monoclinic ZrO₂, oxygen-site nitrogen next to zirconium-site silicon, charge 0, spin 1/2, on the O site with 4 Zr at a mean 2.21 Å, about C1 symmetry, nucleus: Zr with 6 O at 2.03 to 2.26 Å and 1 N at 2.46 Å, 2.46 Å from the atom with the most spin by DFT-HSE06 (remark: this charge is never the stable one; the isotropic part is numerically unsure by about 3 MHz; the isotropic part lacks core polarization) => smallest-magnitude principal value of the ⁹¹Zr hyperfine tensor -0.69 MHz, ⁹¹Zr principal hyperfine coupling constant of intermediate magnitude -1.15 MHz, zirconium-91 principal hyperfine coupling (largest in magnitude) -9.64 MHz
ordered Hf₀.₅Zr₀.₅O₂ in Pc, oxygen-site fluorine next to hafnium-site titanium, polar orthorhombic phase, Hf and Zr in alternate (001) planes, charge -1, spin 1, on the O site with 2 Hf and 1 Zr at a mean 2.11 Å, about C1 symmetry, nucleus: Zr with 7 O at 2.05 to 2.26 Å, 3.89 Å from the atom with the most spin by DFT-HSE06 (remark: hardly checked against measurements for such a metal; the isotropic part is numerically unsure by about 3 MHz; the isotropic part lacks core polarization) => smallest-magnitude principal value of the ⁹¹Zr hyperfine tensor -0.66 MHz, ⁹¹Zr principal hyperfine coupling constant of intermediate magnitude -0.75 MHz, zirconium-91 principal hyperfine coupling (largest in magnitude) -1.43 MHz
ZrSiO4 in I41/amd, La on Zr's site next to interstitial H, charge -1, spin 1/2, about C1 symmetry, nucleus: Zr with 8 O at 2.15 to 2.36 Å, with the most spin by DFT-HSE06 (remark: hardly checked against measurements for such a metal; this charge is never the stable one; much of the isotropic part may be the PAW potential's error; the isotropic part is numerically unsure by about 3 MHz; the orbital term is left out, and may be large; the isotropic part lacks core polarization) => smallest-magnitude principal value of the ⁹¹Zr hyperfine tensor 128 MHz, ⁹¹Zr principal hyperfine coupling constant of intermediate magnitude 140 MHz, zirconium-91 principal hyperfine coupling (largest in magnitude) 213 MHz
wurtzite AlN in P63mc, Ga on Al's site next to Zr on Al's site, charge 0, spin 1/2, about Cs symmetry, nucleus: Zr with 5 N at 2.06 to 2.72 Å, part of the defect and with the most spin by DFT-HSE06 (remark: hardly checked against measurements for such a metal; much of the isotropic part may be the PAW potential's error; the isotropic part is numerically unsure by about 3 MHz; the orbital term is left out, and may be large; the isotropic part lacks core polarization) => smallest-magnitude principal value of the ⁹¹Zr hyperfine tensor 60.8 MHz, ⁹¹Zr principal hyperfine coupling constant of intermediate magnitude 76.0 MHz, zirconium-91 principal hyperfine coupling (largest in magnitude) 123 MHz
α-Al₂O₃, oxygen-site fluorine next to aluminum-site zirconium, charge -1, spin 1/2, about C1 symmetry, nucleus: Zr with 5 O at 2.06 to 2.37 Å and 1 F at 2.11 Å, part of the defect and with the most spin by DFT-HSE06 (remark: hardly checked against measurements for such a metal; much of the isotropic part may be the PAW potential's error; the isotropic part is numerically unsure by about 3 MHz; the orbital term is left out, and may be large; the isotropic part lacks core polarization) => smallest-magnitude principal value of the ⁹¹Zr hyperfine tensor 5.61 MHz, ⁹¹Zr principal hyperfine coupling constant of intermediate magnitude 26.8 MHz, zirconium-91 principal hyperfine coupling (largest in magnitude) 83.5 MHz
cubic diamond (C), substitutional zirconium atom, charge +1, spin 1/2, about Cs symmetry, nucleus: Zr with 12 C at 1.90 to 2.65 Å, part of the defect, 1.9 Å from the atom with the most spin by DFT-HSE06 (remark: the isotropic part is numerically unsure by about 3 MHz; the isotropic part lacks core polarization) => smallest-magnitude principal value of the ⁹¹Zr hyperfine tensor -34.7 MHz, ⁹¹Zr principal hyperfine coupling constant of intermediate magnitude 46.6 MHz, zirconium-91 principal hyperfine coupling (largest in magnitude) 72.4 MHz